formula & space group & case & functional & remark & result \\
\hline
CdAl intermetallic & R$\bar{3}$m & fixed MgAl cell & DFT-PBE & without LO-TO splitting & top optical phonon 227 cm⁻¹ \\
cubic Rb$_3$Bi & - & - & revPBE+D3(BJ) & - & volume 46.1 Å³ per atom \\
Ti5HfCN5 & P3m1 & - & GFN1-xTB (tight binding) & - & elastic constant C44 110.2 GPa \\
indium aluminum phosphide (InAl$_2$P$_3$) & Pmm2 & biaxially strained by -3.6% in the (010) plane & DFT-PBE & doubtful & mean electronic relative permittivity 8.984; long-wavelength refractive index (mean over directions) 2.997 \\
yttrium scandium gallium nitride (Y$_2$ScGaN$_4$) & Cm & fixed Y$_2$ScInN$_4$ cell & DFT-PBEsol & doubtful: a control may not isolate what it is meant to, or may not be quite as described & calculated smallest direct gap 1.351 eV \\
lead zinc telluride (PbZnTe$_2$) & I4/mcm & at 4 GPa & SevenNet-0 (machine-learned potential) & - & volume 26.9 Å³ per atom \\
hafnium cobalt nickel silicide (Hf$_6$CoNi$_3$Si$_6$) & Cm & biaxially strained by -0.75% in the (001) plane & PET-OMat-S (machine-learned potential) & - & volume 15.1 Å³ per atom \\
AlBN$_2$ & P$\bar{4}$m2 & biaxially strained by -2% in the (100) plane & HSE06@PBE & - & calculated band gap 4.20 eV \\